Simulation summary

Formula; Space group; Theory; Result
Ta-Ag-Ga compound TaAgGa₂; P4/mmm; r2SCAN; "density ρ 11.05 g/cm³; average nearest-neighbor distance ⟨dNN⟩ 2.798 Å; lattice constant a 4.127 Å; c lattice constant 3.778 Å; average of the 12 shortest interatomic distances from the Ag site 2.838 Å"
PbLaPSe; R3m; HSE06; "density ρ 6.548 g/cm³; average nearest-neighbor distance ⟨dNN⟩ 2.965 Å; lattice constant a 4.287 Å; c lattice constant 21.80 Å; average of the 6 shortest interatomic distances from the Pb site 3.158 Å"